First-principles data

compound  space group  case  method  remark  result
8-formula-unit perovskite CaTiO3 cell containing 1 Mg in place of Ti and 1 vacant O site  -  lowest-energy config. found, stress = 0, SG P1, pseudocubic a ≤ b ≤ c, single domain, 0 K, const. strain  DFT (PBEsol)  the same calculation in r2SCAN+rVV10 missed its lab check; the cell is polar, so this may be a frozen ferroelectric's response; r2SCAN+rVV10 overestimates undoped CaTiO3's permittivity  lowest principal static permittivity 118; middle principal static permittivity 146; highest principal static permittivity 163
β-Si3N4(0001) (6.0 OH/nm², 6.0 NH/nm²)  -  adsorbed product of the step O-H* + HfCl4 → O-HfCl3* + HCl, coverage = 0.67/nm2  r²SCAN on r²SCAN+rVV10 geometries  the surface is metastable, as it has a lower form; the product may have lower forms  shift of the vacuum level by the adsorbate (relative to the adsorbate-free surface) -0.30 eV
a-In–Ga–Zn–O with cation ratio In:Ga:Zn = 5:1:3  -  O atom (bonded to 3 In and 1 Ga; 3.71 Å from the defect) at interstitial H (charge -1; as a hydroxyl; nearest metals Ga at 2.4 Å, Ga at 2.6 Å, Zn at 2.6 Å, In at 2.7 Å and In at 2.8 Å)  LAK on r²SCAN geometries  such values missed their lab check; a learned potential made the glass; it may ionize in a larger cell; metals trap two of the electrons, and in HSE06 such forms are almost never as stable as charge +1; includes a lasting rearrangement of the glass  quadrupole coupling C_Q of ¹⁷O 2.17 MHz
Pca2₁ ZrO2 with 3.12% Ba on cation sites, compensated by vacancies on 1.56% of O sites  -  film orientation (001), biaxial strain +2%, alloy model: one Zr31BaO63 SQS, domain state: single, tensor axes: 1 = long axis, 3 = P direction from the fluorite reference  r2SCAN meta-GGA  not checked against measurements  elastic constant C11 185 GPa; elastic constant C22 320 GPa; elastic constant C33 324 GPa; elastic constant C23 97 GPa; elastic constant C13 49 GPa; elastic constant C12 44 GPa
diffusion of the interstitial H along the Σ9 (221)[1-10] symmetric tilt grain boundary in diamond-cubic Si  -  charge +1  HSE06 hybrid DFT  not checked against measurements; no finite-size charge correction  migration barrier (along [1-10]) 0.72 eV; migration barrier (along [11-4]) 0.85 eV; migration barrier in the easiest direction minus the bulk's 0.22 eV
acac adsorbed on Pt(111)  -  acac: acetylacetonate  rev-vdW-DF2  this method missed its lab check  formation energy (against CH4(g), H2O(g) and H2(g)) 4.83 eV
gaseous TaCl3(OiPr)  -  name: trichloro(isopropoxo)tantalum  ωB97M-V//ωB97X-D3(BJ)  spin-contaminated  change in the anion's energy on relaxing from the neutral's geometry -0.72 eV
cubic copper  Fm-3m, No. 225  open [11-2] step on the (111) surface, unreconstructed, monatomic height  LDA on rescaled PBEsol geometries  the same calculation in r2SCAN+rVV10 missed its lab check  ratio of step energies (this one's per length to that of the B step (close-packed, with a triangular microfacet)) 1.17; step formation energy per length (extrapolated to an isolated step from terraces 5.0 to 12.6 Å wide) 149.6 meV/Å